trigonal MoCrN<sub>2</sub> (space group P-3m1), P-3m1 site ordering, fraction of unlike pairs = 62% by MACE-MPA-0 (machine-learned potential) (remark: doubtful: the cells may differ in a second way, such as a distortion that only some of them made, so their differences needn't come from the stated change) => configurational energy (Cm ordering taken as zero) -21.99 meV/atom
triclinic GST (space group P-1), P-1 site ordering, fraction of unlike pairs = 50% by r2SCAN+rVV10 (remark: doubtful: it includes the strain energy of another functional's geometry) => configurational energy (Cm ordering taken as zero) -3.574 meV/atom
triclinic Ge<sub>2</sub>BiSbTe<sub>5</sub> (space group P1), P1 site ordering, fraction of unlike pairs = 44% by PBEsol => configurational energy (Cm ordering taken as zero) -3.148 meV/atom
triclinic ordered Sc<sub>0.5</sub>Al<sub>0.25</sub>Ga<sub>0.25</sub>N (space group P-1), P-1 site ordering, fraction of unlike pairs = 60% by r2SCAN+rVV10 (remark: doubtful: it includes the strain energy of another functional's geometry) => configurational energy (Cm ordering taken as zero) -0.635 meV/atom
triclinic AlGaInSb<sub>3</sub> (space group P1), P1 site ordering, fraction of unlike pairs = 62% by B3LYP (remark: doubtful: it includes the strain energy of another functional's geometry) => configurational energy (Cm ordering taken as zero) 0.336 meV/atom
Hf1 O7 Ti1 Y2 (space group C2/m), ordered C2/m structure with 0% unlike-atom pairs by MACE-MPA-0 (machine-learned potential) => configurational energy (Cm ordering taken as zero) 6.356 meV/atom
triclinic ordered Cd<sub>0.25</sub>Zn<sub>0.75</sub>O (space group P1), P1 site ordering, fraction of unlike pairs = 42% by MACE-MPA-0+D3(BJ) (machine-learned potential) => configurational energy (Cm ordering taken as zero) 0.000 meV/atom
trigonal ordered Mo<sub>0.375</sub>W<sub>0.625</sub>N (space group P-3m1) by r2SCAN (remark: doubtful: it includes the strain energy of another functional's geometry) => configurational energy (Cm ordering taken as zero) 16.82 meV/atom
orthorhombic ordered Ga<sub>0.5</sub>Al<sub>0.5</sub>As (space group Pmc2<sub>1</sub>) by RPBE (remark: doubtful: it includes the strain energy of another functional's geometry) => configurational energy (Cm ordering taken as zero) 0.502 meV/atom
monoclinic Zn<sub>3</sub>Mg<sub>4</sub>O<sub>7</sub> (space group C2/m), C2/m site ordering, fraction of unlike pairs = 48% by MACE-MPA-0 (machine-learned potential) => configurational energy (Cm ordering taken as zero) -0.508 meV/atom
orthorhombic Li<sub>3</sub>PSeS<sub>3</sub> (space group Amm2) by HSE06 (remark: doubtful: it includes the strain energy of another functional's geometry) => configurational energy (Cm ordering taken as zero) 2.182 meV/atom
MgCdZn2O4 (space group P1), P1 order with 60% unlike pairs by SevenNet-l3i5 (machine-learned potential) => configurational energy (Cm ordering taken as zero) -10.12 meV/atom
Pt3Se2Te4 (space group C2/m), C2/m order with 50% unlike pairs by LDA (remark: doubtful: it includes the strain energy of another functional's geometry) => configurational energy (Cm ordering taken as zero) 5.719 meV/atom